First-principles data

Crystal	Space group	System	Method	Remark	Result
Sc5GeSeS4	C2/m	+3.6% biaxial strain in the (010) plane	hybrid DFT (HSE06)	-	calculated band gap 0.00 eV
C32H34N2O2S2	P-1	at p = 4.5 GPa	SCC-DFTB+LJ (tight binding)	-	calculated band gap 1.14 eV
MnV2S4Se2	P3m1	-	rev-vdW-DF2	-	density 4.537 g/cm³; mean distance to the nearest neighbour 2.368 Å; lattice constant a 3.178 Å; lattice constant c 18.54 Å; mean distance from the Mn site to its 6 nearest neighbours 2.397 Å
TiHfAsSb	P63mc	-	hybrid DFT (HSE06)	-	volume 21.0 Å³/atom
WRuIr2O8	Cmm2	-	DFT (PBEsol)	-	density of states within about 0.4 eV of the Fermi level 0.500 states/eV per atom
Se2S	P21	at 2 GPa	DFT (LDA)	-	electron effective mass 0.31 m_e
Ti2CoAl5	C2/m	-	DFT (PBEsol)	-	volume 14.8 Å³/atom
AlY8Sb3Te4	R-3m	-	DFT (r2SCAN)	-	formation energy -1.39 eV/atom
VF3	Pm-3m	spins up-down-up-down	DFT (PBEsol)	-	mean distance to the nearest neighbour 1.918 Å
ZnCuAs	P63mc	-3% (11-20) biaxial strain	DFT (r2SCAN)	-	strain normal to the (11-20) plane 2.249 %
SbGaO3	Cm	-	DFT (PBEsol)	doubtful	hole mass (harmonic mean over directions) 1.321 m_e
Pb3SiC	Cm	-	SevenNet-l3i5 (machine-learned potential)	doubtful: it relaxed to a cell whose proportions differ from the given one's by over 8%	volume 28.2 Å³/atom
SnMg2O4	I-42d	-	DFT (PBEsol)	-	volume 13.2 Å³/atom
CuH	P63mc	-	optB88-vdW	-	lowest optical phonon at the zone centre (negative if imaginary) 98.57 cm⁻¹
Rh2NpGe2	I4/mmm	uniaxially strained by +3% along [001]	DFT (r2SCAN)	-	density of states within about 0.2 eV of the Fermi level 0.473 states/eV per atom; spin polarisation near the Fermi level 12.26 %; largest spin moment on one atom 3.987 μB; energy relative to the unstrained cell 6.504 meV/atom; uniaxial stress, positive in tension 3.793 GPa
cubic perovskite TaAgO3	-	-	DFT (PBEsol)	-	bulk modulus 222 GPa